Formula, Symmetry, Case, Theory, Electron affinity χ [eV], experiment
In4AlP4As, R3m, "(11-20) surface, 4.1 Å film", DFT-PBEsol, 3.70, -
t-O₂Zr(100) surface, -, slab thickness = 21.7 Å, DFT-PBE, 2.32, O2Zr (phase not stated): electron affinity 2.5 eV